1. A-type La<sub>2</sub>O<sub>3</sub>, Cu<sub>La</sub> center, charge +2, spin 1, about C1 symmetry, nucleus: O with 5 La at 2.67 to 2.78 Å and 2 O at 2.95 to 2.98 Å, with the most spin, mean of 2 alike: r²SCAN on HSE06 geometries (remark: a lower, rearranged state exists; in a test radical the isotropic part was over 25% off the all-electron value) ¹⁷O Fermi contact term -43.0 MHz, anisotropic part b of the ¹⁷O hyperfine interaction (A∥ = a<sub>iso</sub> + 2b) -57.3 MHz
2. a-InGaZnO (In:Ga:Zn = 1:3:2), O atom (neighbours Ga at 1.93 Å (which has 5 O), In at 2.11 Å (5 O), Ga at 2.15 Å (5 O); 2.47 Å from the defect) at an O vacancy with one H 4.2 Å away (charge 0; as H on metal; the missing O was bonded to 2 In and 1 Ga; the metals nearest to the vacant site are Ga at 1.9 Å, Zn at 1.9 Å, Zn at 2.3 Å, In at 3.1 Å and Ga at 3.8 Å): LAK on r²SCAN geometries (remark: a learned potential made the glass; this form is never the stable one in HSE06) N<sub>s</sub>↑ − N<sub>s</sub>↓ in the atom's PAW sphere 0.003 electrons, spin-up minus spin-down p occupancy of the atom's PAW sphere 0.029 electrons
3. near-interfacial oxygen vacancy in the Al<sub>2</sub>O<sub>3</sub>/GaN(0001) system, 2.7 Å into the amorphous Al2O3 from interface 1, the Ga face, (0001), of GaN against Al2O3, total charge +2, reaction: H in the O vacancy + H on a nearby anion → the vacancy + H2: HISS (remark: one path at one site in one model; not checked against measurements) E<sub>a</sub> (forward) 0.31 eV, E<sub>a</sub>,rev 0.86 eV, energy of reaction (final minus initial state) -0.55 eV
4. a-InGaZnO (In:Ga:Zn = 1:1:2), O atom (bonded to 1 In, 1 Ga and 2 Zn at 1.79 to 2.39 Å), no defects, quench #7: r²SCAN with semicore states (remark: such values missed their lab check; a learned potential made the glass) ¹⁷O quadrupole coupling constant (C_Q) 3.16 MHz
5. Si diffusion along the coincidence interface of Cu(111) with bcc Ta(110), matched at 14:10 surface cells, rotated by 10.2°, Ta strained by 3.1% and -2.7%: r²SCAN (remark: this method missed its lab check; an idealized interface) solute segregation energy from the preferred site in bulk copper (negative for binding) -0.41 eV
6. CoSi (space group P2<sub>1</sub>3, no. 198), P<sub>i</sub> diffusion, in its equilibrium configuration P kicks out a host Si atom and occupies its site: r²SCAN (remark: not checked against measurements; the barrier for three-dimensional diffusion is at rougher settings; one hop wasn't confirmed by a DFT saddle, so a barrier may be higher; reaching this path from the most stable site may cost more) migration energy for three-dimensional diffusion excluding zero-point energy 0.85 eV, 3D migration energy barrier E<sub>m</sub> with zero-point correction 0.84 eV
7. α-quartz SiO2 (space group P3221), Sn on Si's site next to interstitial Li, charge 0, spin 1/2, about C1 symmetry, nucleus: Si with 4 O at 1.59 to 1.62 Å, 3.22 Å from the atom with the most spin: HSE (remark: the isotropic part lacks core polarization) isotropic hyperfine interaction with the ²⁹Si nucleus -5.71 MHz, b(²⁹Si) (A∥ = a + 2b) -1.35 MHz
8. bixbyite In<sub>2</sub>O<sub>3</sub> (space group Ia-3, no. 206), (Zn<sub>In</sub> + Al<sub>In</sub>) complex, charge 0, spin 1/2, on the In site with 6 O at a mean 2.18 Å and the In site with 6 O at a mean 2.19 Å, about C1 symmetry, nucleus: In with 6 O at 2.13 to 2.27 Å, 4.89 Å from the atom with the most spin: HSE (remark: a lower, rearranged state exists) Voronoi atomic spin population ρ 0.000 electrons, N<sub>s</sub>↑ − N<sub>s</sub>↓ in the atom's PAW sphere -0.001 electrons, d contribution to the site's PAW-sphere spin magnetisation 0.001 electrons
9. WN (space group Pm-3m, no. 221), solute Ir atoms, chemical potentials bounded by the elemental phases or spontaneous vacancy formation, competing compounds not considered: RPBE on r²SCAN geometries (remark: not checked against measurements) Q<sub>int</sub> (equilibrium, W-rich, from the most stable site) 5.82 eV, Q<sub>int</sub> (equilibrium, N-rich, from the most stable site) 6.30 eV
10. β-Ga<sub>2</sub>O<sub>3</sub> (space group C2/m, no. 12), (Ti<sub>Ga</sub> + Li<sub>Ga</sub>) complex, charge 0, spin 1/2, on the Ga site with 4 O at a mean 1.84 Å and the Ga site with 6 O at a mean 2.00 Å, about C1 symmetry, nucleus: Ga with 4 O at 1.82 to 1.89 Å, 1.89 Å from the atom with the most spin: DD-PBE0 on HSE06 geometries ⁶⁹Ga quadrupole coupling constant -24.0 MHz, Voronoi atomic spin population ρ -0.006 electrons
11. amorphous CaMgSi2O6, one triplet O2 molecule, at one cell's bottleneck, in a ring of 2 Ca, 4 Si and 6 O atoms, centred 1.47 Å from the nearest atom of the undisturbed glass, closest contact O to O 2.34 Å: rev-vdW-DF2 on r²SCAN+rVV10 geometries (remark: not checked against measurements; a learned potential made the glass; bonds of the glass change; the search can miss sites where the gas takes an electron or reacts) permeation barrier (highest point on the lowest-barrier path through the glass, relative to the free gas) 1.67 eV, bottleneck energy of the easiest diffusion path through the glass, relative to the most stable site 1.25 eV
12. the fourth transition state in the aqueous cleavage of the Si-N bond of SiF3-N(SiH3)2 (a cluster model of silicon nitride) by H2O2 (keeping its O-O bond), 3 further explicit waters, etchant at 1 mol/L, associative path; at this point: Si-O forms: B3LYP-D4/C-PCM Si–N(leaving group) distance 1.959 Å, imag. freq. (abs. value) 69 cm⁻¹, interatomic distance r(Si-O) for the developing bond 2.576 Å, attack angle relative to the bond to the leaving group 86 °
13. cubic In<sub>2</sub>O<sub>3</sub> (space group Ia-3) in which Tl replaces 1.56% of the In atoms (4.8×10²⁰ cm⁻³), periodic neutral impurity centers of point group 2, first coordination shell of 6 O, pristine r2SCAN lattice vectors, non-SOC calculation: LAK on r²SCAN geometries (remark: not checked against measurements; another form is close in energy, and other methods may prefer it) energy shift of the top of the valence band on doping, with the cores of the host atoms lined up 0.004 eV, VBM spectral weight 99 %, VBM weight on Tl 0.9 %, ΔE<sub>CBM</sub> (doped minus undoped, host cores aligned) -0.040 eV, Bloch spectral weight of the CB edge 99 %, projection of the CBM state onto Tl 2.4 %
14. ZnO in the NaCl (B1) structure with 4.17% germanium on the metal sites and compensating metal vacancies on 4.17% of them, no applied stress, one SQS realization with cell contents Zn<sub>44</sub>Ge<sub>2</sub>O<sub>48</sub>: DFT-LDA (remark: not checked against measurements) a-axis lattice parameter 4.209 Å
15. indium zinc oxide (amorphous, 2 In per 1 Zn), O atom (bonded to 3 In and 1 Zn; 3.88 Å from the defect) at interstitial H (charge -1; as H on metal; nearest metals In at 1.8 Å, In at 1.9 Å, In at 3.0 Å, In at 3.4 Å and Zn at 3.7 Å): r²SCAN (remark: such values missed their lab check; a learned potential made the glass; usually not the lowest form at this charge; includes a lasting rearrangement of the glass) ¹⁷O quadrupole coupling constant (C_Q) 3.47 MHz, quadrupole asymmetry parameter η 0.77
16. a-InGaZnO (In:Ga:Zn = 2:1:3), O atom (bonded to 4 In; 2.80 Å from the defect) at interstitial H (charge +1; as a hydroxyl; nearest metals Zn at 2.4 Å, In at 2.7 Å, In at 2.7 Å, Zn at 2.9 Å and Zn at 3.0 Å): r²SCAN (remark: not checked against measurements; a learned potential made the glass; without the cell's charged background, about 0.2 eV higher per unit of positive charge; with the core hole its sign may differ) initial-state chemical shift of the O 1s binding energy from its mean in the defect-free film -0.04 eV, change in the atom's initial-state O 1s binding energy on introducing the defect 0.20 eV